Hf2TiB6 (hafnium titanium boride) (P63/mmc) by r2SCAN meta-GGA -> magnetization M 0.00 μB/atom
LuScNiSi2 (lutetium scandium nickel silicide) (C2/m) by r2SCAN meta-GGA -> V/N 16.8 Å^3/atom